[PBE+D3(BJ)] TiMoS4 (P-6m2, No. 187), +1.5% [1-100] uniaxial strain, lateral dimensions fixed: mean NN distance = 2.414 Å, shortest Ti nearest-neighbour distance = 2.412 Å, maximum first-shell Ti–neighbour separation r_max = 2.415 Å
[GGA-PBEsol] AgAu3O2 (R-3m, No. 166), +1.5% biaxial strain parallel to (0001), zero out-of-plane strain: mean NN distance = 2.074 Å, shortest Ag nearest-neighbour distance = 2.317 Å, maximum first-shell Ag–neighbour separation r_max = 2.317 Å
[GGA-PBEsol] Sc2Ge2O7 (Fd-3m), +1.6% biaxial strain in the (111) plane, other dimensions held: mean NN distance = 1.952 Å, shortest Ge nearest-neighbour distance = 1.886 Å, maximum first-shell Ge–neighbour separation r_max = 1.909 Å
[GGA-PBEsol] ordered In0.75Ga0.25P0.75Sb0.25 (Pm, No. 6), +1% [010] uniaxial strain, lateral dimensions fixed: mean NN distance = 2.508 Å, shortest P nearest-neighbour distance = 2.411 Å, maximum first-shell P–neighbour separation r_max = 2.652 Å
[r²SCAN] TaNb2VC2 (Cm), +3.6% uniaxial strain along [100], other dimensions held: mean NN distance = 2.134 Å, shortest Ta nearest-neighbour distance = 2.165 Å, maximum first-shell Ta–neighbour separation r_max = 2.183 Å
[GGA-PBE] Co3PdSi4 (R3, No. 146), +1.5% [0001] uniaxial strain, lateral dimensions fixed: mean NN distance = 2.353 Å, shortest Co nearest-neighbour distance = 2.339 Å, maximum first-shell Co–neighbour separation r_max = 2.857 Å
[r²SCAN] ordered Al0.5Sc0.25In0.25N (P2/m, No. 10), +2.4% [001] uniaxial strain, lateral dimensions fixed: mean NN distance = 2.133 Å, shortest Al nearest-neighbour distance = 2.076 Å, maximum first-shell Al–neighbour separation r_max = 2.118 Å
[GGA-PBEsol] KLaTi2O6 (Amm2, No. 38), +3% [100] uniaxial strain, lateral dimensions fixed: mean NN distance = 2.094 Å, shortest Ti nearest-neighbour distance = 1.923 Å, maximum first-shell Ti–neighbour separation r_max = 2.073 Å
[PBE+D3(BJ)] ordered In0.75Ga0.25Te0.5Se0.5 (P3m1, No. 156), +1.6% [11-20] uniaxial strain, lateral dimensions fixed: mean NN distance = 2.713 Å, shortest Se nearest-neighbour distance = 2.587 Å, maximum first-shell Se–neighbour separation r_max = 2.691 Å
[LDA] ScInAlN3 (C2/m, No. 12), -3.6% biaxial strain parallel to (100), zero out-of-plane strain: mean NN distance = 2.084 Å, shortest N nearest-neighbour distance = 2.014 Å, maximum first-shell N–neighbour separation r_max = 2.366 Å
[GGA-PBEsol] YScSi2O7 (C2, No. 5), +1.6% biaxial strain parallel to (100), zero out-of-plane strain: mean NN distance = 1.749 Å, shortest Si nearest-neighbour distance = 1.652 Å, maximum first-shell Si–neighbour separation r_max = 1.659 Å
[rev-vdW-DF2] Sn2S3Se (P3m1), on the lattice of W2S3Se: mean NN distance = 2.617 Å, ⟨d_NN⟩ (Sn site, 6-fold coordination) = 2.658 Å
[r²SCAN] ordered In0.75Ga0.25As0.25Sb0.75 (Pmm2, No. 25), [100], [010] shear strain component = +1.8%: mean NN distance = 2.721 Å, shortest Sb nearest-neighbour distance = 2.684 Å, maximum first-shell Sb–neighbour separation r_max = 2.814 Å
[GGA-PBE] Hf2GeO6 (P-3m1, No. 164), using the Hf2ZrO6 cell parameters: mean NN distance = 2.164 Å, ⟨d_NN⟩ (Ge site, 8-fold coordination) = 2.159 Å
[GGA-PBEsol] Zn2PBr, atomically thin sheet, +0.75% uniaxial strain along the shortest lattice vector: mean NN distance = 2.352 Å, height difference Δz between the highest and lowest atoms = 3.619 Å, shortest P nearest-neighbour distance = 2.249 Å, maximum first-shell P–neighbour separation r_max = 2.292 Å, transverse in-plane strain ε_trans = -0.347 %
[GGA-PBE] ordered Sc0.5Al0.5N (P-4m2, No. 115), using the GaAlN2 cell parameters: mean NN distance = 1.905 Å, ⟨d_NN⟩ (Sc site, 4-fold coordination) = 2.013 Å